Calculated properties

gallium mononitride, Si_Ga-Mn_Ga, charge 0, Cs symmetry / HSE06 at r2SCAN's lattice / average distance between the defect Si atom and 4 neighboring N atoms: 1.777 angstrom